Within PBEsol on HSE06 geometries, C on N's site next to Zr on Al's site in wurtzite AlN (P63mc) (charge +1, spin 1/2, about C3v symmetry, nucleus: Al with 4 N at 1.89 Å, 4.26 Å from the atom with the most spin, mean of 6 alike) is found to have an e²qQ/h of ²⁷Al of 1.12 MHz and a spin density integrated over the atom's Voronoi cell of 0.003 electrons.
Within PBEsol on HSE06 geometries, the N-Hf pair (N_O–Hf_Al) in alpha-aluminum(III) oxide (charge +1, spin 1/2, about C1 symmetry, nucleus: Al with 5 O at 1.81 to 2.04 Å and 1 N at 1.93 Å, 1.93 Å from the atom with the most spin) (remark: the sign means little, as η is near 1) is found to have an e²qQ/h of ²⁷Al of 4.27 MHz.